Simulation summary

CaTeO4 in Pbcn
functional: r2SCAN
CBM effective mass: 0.58 m0

Li2Mg4O5 in R-3m, #166
functional: r2SCAN
CBM effective mass: 0.43 m0

Cu4SI2 in P21, #4
functional: r²SCAN+D4
CBM effective mass: 0.39 m0

GaSe in P-3m1, #164
functional: r2SCAN
CBM effective mass: 0.15 m0
experiment: GaSe (phase not stated): electron mass 0.5 m_e (in the basal plane, indirect-gap conduction band minimum)

CaCuICl2 in P-3m1, #164
functional: r²SCAN+rVV10
CBM effective mass: 0.96 m0

CuPt-ordered InGaAs2 in R3m
functional: r²SCAN+rVV10
CBM effective mass: 0.03 m0

Li2BaGeO4 in I-42m
functional: r2SCAN
CBM effective mass: 0.48 m0

Na2ZrO3 in C2/m, #12
functional: r²SCAN+rVV10
CBM effective mass: 1.21 m0

Cd2SbI in I-42d, #122, carriers: electrons
functional: HSE06 with spin-orbit coupling where it matters
CBM effective mass: 0.12 m0

LiCaFeN2 in P21/c, #14
functional: r2SCAN
CBM effective mass: 1.54 m0

KLiIn2Sb2 in P3m1, #156
functional: r2SCAN
CBM effective mass: 0.07 m0

smithsonite (ZnCO3)
functional: r2SCAN
CBM effective mass: 0.69 m0